Task: estimate the MS2 result for triclinic Ga4Al2AsP5 (P1) (remark: doubtful: it includes the strain energy of another functional's geometry).
Answer: mixing energy relative to Ga2AlP3 and Ga2AlAs3 in the Cc structure 5.860 meV per atom